TaAl$_{2}$ [No. 65] by AM05 => density of states within about 0.2 eV of the Fermi level 0.457 states/eV per atom
Zr$_{2}$AgAuZn$_{2}$ [No. 187], at 7.5 GPa by HSE06 => density of states within about 0.2 eV of the Fermi level 0.498 states/eV per atom